Compound  System  Theory  Remark  per-cell infrared absorption intensity for light polarized normal to the surface [km/mol]
H/Si(100)-(2×1) at 1 ML coverage (one H on each dimerized Si)  band of the rock of CH3 bonded to Si (the highest in wavenumber of 3 such; 3 modes per cell) at the reacting site after the step Si-H* + SiMe3Cl → Si-SiMe3* + HCl, A_cell = 1.2 nm²  r2SCAN+rVV10  not checked against measurements; this method's intensities are noisy on Si and Ge, and weak ones by twofold or more; the product may have lower forms  77
α-cristobalite SiO2(101) with 4.9 single silanols per nm²  band of the symmetric C-H stretch of CH3 bonded to C (one mode per cell) at the reacting site after the step O-H* + Ru(EtCp)(dmpd) → O-Ru(EtCp)* + Hdmpd (dmpd = 2,4-dimethylpentadienyl), 1.6 nm² cell  DFT-PBEsol  not checked against measurements; the product may have lower forms  1.2